HCOOH adsorbed on Ru(10-15) precovered with 5.9 C2H5 per nm², 1.35 nm² cell by rev-vdW-DF2 (remark: the layer rearranges into a higher form than its reference, and a lower one may exist; the layer has a lower arrangement that the search missed; the search may have missed a lower arrangement of the layer) -> shortest O-Ru distance (adsorbate O, surface Ru) 2.15 angstrom, largest O-C bond length inside the adsorbate 1.31 angstrom, intramolecular C–H bond length of the adsorbed species 1.10 angstrom, intramolecular O–H bond length of the adsorbed species 1.03 angstrom